Simulation summary

According to r²SCAN, Ti4C3Pb [R-3m] has a mean atomic volume of 12.9 A^3/atom.
According to r²SCAN, Y2NiPdAs2 [Pmc21] (-0.8% uniaxial strain along [010]) has an a-axis lattice constant of 4.161 Å, a cell parameter along the b axis of 7.178 Å, a lattice parameter c of 7.670 Å, a density of 7.144 g/cm³, an average nearest-neighbor distance ⟨dNN⟩ of 2.571 Å and a minimum first-shell distance around Ni of 2.316 Å.
According to GGA-PBEsol, Co2Au2CuSb [P-6m2] (remark: doubtful) has a density of 13.13 g/cm³ and a lattice parameter c of 5.549 Å.
Experiment gives unstrained NbC0.5 (alloy, orthorhombic) a band gap of 0 eV (a metal, no gap). According to HSEsol, C1 Nb2 [P-3m1, trigonal] (+1.2% [1-100]/[11-20] shear strain) has a calculated E_gap of 0.00 eV.
At the Stillinger-Weber (force field) level, CdHgSSe [P3m1] (-0.8% biaxial strain in the (0001) plane) shows an E(ε) − E(0) of 1.172 meV/atom and an average in-plane normal stress (+ tensile, − compressive) of -0.896 GPa.
At the r²SCAN level, As3 Cd2 K1 Mg2 [R-3m, rhombohedral] shows a ΔHf of -0.57 eV per atom.
According to r²SCAN, Cu2 Se3 Si1 [Cm, monoclinic] (Cm ordering) has a N(E) within ~0.4 eV of EF of 0.253 states/eV per atom and an energy per atom referenced to the Cc atomic arrangement of 103.6 meV/atom.
At the r²SCAN level, Co3 Cu1 Ni2 [C2/m, monoclinic] shows a mean atomic volume of 10.8 A^3/atom.
At the r²SCAN level, GaVO4 [Cmcm] (on the lattice of AlVO4) shows a calculated smallest valence-to-conduction band gap at the same k-point of 3.543 eV.
At the vdW-DF3-opt1 level, Se3 Ti1 [Cmcm, orthorhombic] shows a N(E) within ~0.2 eV of EF of 0.244 states/eV per atom.
According to GGA-PBEsol, Cd2 Pb1 Se4 Zn1 [P1, triclinic] has a ΔHf of -0.49 eV per atom.
According to LDA, Cs3 P1 S2 Se1 [Cc, monoclinic] has a CBM effective mass of 0.67 m_e.